Simulation summary

Task: estimate the DD-RSH-CAM result for hydrogen at an interstitial site (H$_{i}$) in BiSb$_{3}$Se$_{6}$ (P2$_{1}$/m, monoclinic).
Answer: (+1/-1) level relative to the valence band maximum 0.58 eV and (+1/-1) level's depth below the conduction band minimum 0.18 eV

Q: What does HSE06 give for hydrogen at an interstitial site (H$_{i}$) in barium azide (P2$_{1}$/m, monoclinic)?
A: The (+1/0) level relative to the valence band maximum is 2.26 eV, the (+1/0) level's depth below the conduction band minimum is 2.83 eV, the (0/-1) level relative to the valence band maximum is 3.46 eV and the (0/-1) level's depth below the conduction band minimum is 1.63 eV.

Task: estimate the RPA+ on HSE06's orbitals result for Si migration by the interstitial mechanism in CdTe (zinc-blende, charge +2) (remark: this method missed its lab check).
Answer: 3D migration barrier 0.69 eV

Q: What does r²SCAN with HSE06 band edges give for Ba on In's site in BaIn2O4 (P21/c) (site 4e at 0.44 0.25 0.45)?
A: The (+1/-1) level relative to the valence band maximum is 1.01 eV and the (+1/-1) level's depth below the conduction band minimum is 1.69 eV.